Relaxed structures from a DFT study of the aqueous cleavage of the Hf-O bond of Hf(OH)3-OAl(OH)2(H2O) (a cluster model of doped or mixed HfO2) by H3PO4; 3 further explicit waters

They can include metastable forms and fragments. Learned potentials proposed many of the starting structures.

An intermediate (1 Al, 16 H, 1 Hf, 14 O and 1 P atoms, singlet), relaxed in B3LYP-D4 in a continuum of water:
33
pbc="F F F"
O -0.819 -1.31 2.685
Al -1.476 0.317 2.355
O -2.654 0.042 1.014
O -2.208 0.92 3.825
O -0.284 1.362 1.614
Hf 0.446 1.512 -0.184
O 0.949 3.447 -0.272
O 2.514 0.935 0.337
O 0.821 1.464 -2.431
O 0.188 -2.773 -1.813
P -0.246 -1.928 -0.664
O 0.169 -2.597 0.716
O -1.825 -1.808 -0.649
O 0.345 -0.52 -0.668
O 2.744 -1.463 1.372
O 0.854 -0.856 -3.761
O -1.694 1.67 -0.813
H -0.253 -1.409 3.463
H -3.59 -0.067 1.232
H -2.466 1.851 3.852
H 3.47 -1.991 1.004
H -1.913 1.418 -1.724
H 3.058 1.558 0.845
H 0.808 0.619 -2.969
H 2.649 0.013 0.732
H -0.233 -2.105 1.542
H -2.192 -1.121 0.002
H 0.922 2.216 -3.032
H 1.408 3.972 -0.94
H 0.209 -0.922 -4.482
H 0.618 -1.584 -3.136
H -2.247 1.094 -0.198
H 1.928 -1.956 1.145

An intermediate (1 Al, 16 H, 1 Hf, 14 O and 1 P atoms, singlet), relaxed in B3LYP-D4 in a continuum of water:
33
pbc="F F F"
O 1.763 2.231 2.971
Al -1.226 -0.687 -2.255
O -0.704 1.026 -2.483
O -1.96 -2.577 0.914
O 0.174 -1.416 -1.506
Hf 1.378 -0.796 -0.113
O -2.545 -0.757 -1.042
O 0.6 -2.329 1.268
O 3.063 -1.79 -0.55
O -0.857 2.481 2.167
P -1.009 1.625 0.955
O 0.006 0.491 0.835
O -0.897 2.528 -0.345
O -2.452 0.97 0.925
O 1.771 0.921 -1.502
O -1.84 -1.406 -3.724
O 2.656 0.271 1.429
H 1.788 2.007 3.914
H -0.992 1.492 -3.28
H -2.481 -2.311 1.687
H -3.45 -0.841 -1.376
H 2.338 1.008 2.034
H -0.41 -2.443 1.198
H 3.942 -1.771 -0.151
H -0.866 1.994 -1.206
H 3.612 0.172 1.538
H 0.827 -2.275 2.21
H 2.07 1.761 -1.118
H 0.927 1.112 -2.009
H -2.208 -1.934 0.198
H -1.27 -1.413 -4.504
H -2.553 0.302 0.165
H 0.804 2.354 2.756

The products' complex (1 Al, 16 H, 1 Hf, 14 O and 1 P atoms, singlet), relaxed in B3LYP-D4 in a continuum of water:
33
pbc="F F F"
O 2.168 -1.299 -0.253
Al 3.117 0.192 0.019
O 4.798 -0.259 -0.14
O 2.615 0.775 1.613
O 2.612 1.451 -1.129
Hf -1.512 0.675 -1.022
O -2.088 0.709 -2.928
O -3.871 -1.617 1.603
O -2.631 2.203 -0.399
O 0.57 0.004 2.899
P -0.434 -0.846 2.034
O 0.373 -2.079 1.456
O -1.548 -1.344 2.895
O -0.875 0.026 0.849
O 0.165 2.068 -1.184
O -3.018 -0.908 -0.737
O 0.049 -0.792 -1.722
H 0.289 -0.797 -2.661
H 5.469 0.435 -0.085
H 2.834 1.688 1.846
H -3.727 -1.011 -1.39
H 0.882 -1.004 -1.197
H -3.046 -1.513 2.153
H -2.58 2.665 0.449
H -2.109 0.085 -3.664
H 1.112 -1.816 0.812
H 2.651 -2.06 -0.607
H 1.405 0.336 2.383
H -4.503 -0.975 1.961
H 0.072 2.965 -0.829
H 1.172 1.814 -1.174
H -3.382 -1.179 0.175
H 2.971 1.409 -2.026

The reactants' complex (1 Al, 16 H, 1 Hf, 14 O and 1 P atoms, singlet), relaxed in B3LYP-D4 in a continuum of water:
33
pbc="F F F"
O -0.846 1.487 2.385
Al -1.169 0.045 1.422
O -1.895 0.618 -0.093
O -2.161 -1.191 2.161
O 0.398 -0.671 0.902
Hf 1.558 -1.012 -0.949
O -0.248 -0.081 -1.974
O 2.228 0.936 -1.063
O 0.258 -2.827 -0.895
O 0.054 5.16 -0.425
P 0.018 3.682 -0.313
O 0.571 3.145 1.057
O 0.869 3.004 -1.44
O -1.474 3.177 -0.45
O 2.225 -1.709 -2.692
O -1.501 -3.492 0.925
O 3.053 -1.692 0.192
H -0.484 1.381 3.276
H -2.83 0.421 -0.25
H -2.244 -1.231 3.123
H -0.049 0.705 -2.508
H 3.244 -1.488 1.117
H 3.091 1.166 -0.689
H 0.904 -1.036 1.645
H -0.971 0.198 -1.329
H -0.013 2.495 1.606
H 1.415 2.132 -1.237
H 2.001 -2.438 -3.283
H -2.303 -3.877 0.541
H -0.436 -3.074 -0.203
H -1.804 -2.683 1.422
H -1.637 2.185 -0.336
H 0.177 -3.437 -1.643

An intermediate (1 Al, 16 H, 1 Hf, 14 O and 1 P atoms, singlet), relaxed in B3LYP-D4 in a continuum of water:
33
pbc="F F F"
O -2.963 1.808 -2.677
Al -2.025 0.809 -1.624
O -2.96 0.167 -0.294
O -1.195 -0.552 -2.546
O -0.597 1.577 -0.859
Hf 1.246 0.64 -0.233
O 2.296 2.301 -0.166
O 3.023 -0.487 0.442
O 1.336 -0.089 -2.146
O -1.803 -0.506 1.915
P -0.231 -0.627 1.881
O 0.213 -1.447 3.051
O 0.206 -1.167 0.48
O 0.421 0.794 1.8
O 2.812 -2.058 2.505
O -1.131 3.039 1.326
O -1.29 -2.724 -1.139
H -2.572 2.124 -3.503
H -3.825 -0.24 -0.437
H -1.308 -1.464 -2.11
H -0.185 -0.423 -2.567
H 2.82 2.902 0.375
H 3.862 -0.005 0.519
H 1.935 -0.804 -2.405
H -2.257 -0.227 1.041
H -0.836 2.273 -0.186
H 2.877 -2.999 2.28
H 2.969 -1.135 1.225
H 1.869 -1.918 2.787
H -0.635 3.859 1.469
H -0.591 2.332 1.746
H -0.774 -3.468 -1.485
H -0.709 -2.285 -0.465

An intermediate (1 Al, 16 H, 1 Hf, 14 O and 1 P atoms, singlet), relaxed in B3LYP-D4 in a continuum of water:
33
pbc="F F F"
O 0.95 -0.356 2.852
Al -0.436 -1.014 1.973
O -0.817 -2.69 2.23
O -1.882 0.002 2.168
O 0.014 -0.627 0.276
Hf 0.564 1.257 -0.669
O 0.923 3.137 -1.121
O 1.805 1.489 1.22
O -0.865 2.108 0.912
O 2.304 -1.541 -2.757
P 2.236 0.047 -2.632
O 3.142 0.616 -3.665
O 2.528 0.461 -1.155
O 0.734 0.476 -2.685
O -3.421 0.228 -0.038
O -1.503 1.205 -1.538
O 0.356 -2.768 -1.364
H 0.873 -0.174 3.799
H -0.091 -3.318 2.343
H -0.451 2.739 1.521
H -3.709 -0.644 -0.35
H 0.926 4.071 -0.89
H 2.745 1.336 1.032
H 0.098 -1.405 -0.329
H 1.612 -2.026 -2.231
H -2.261 0.827 -0.984
H -2.943 0.059 0.816
H 1.551 0.825 1.945
H -2.305 0.087 3.033
H -1.336 1.431 1.482
H 0.588 -3.581 -0.886
H -1.521 0.746 -2.392
H -0.408 -3.004 -1.916
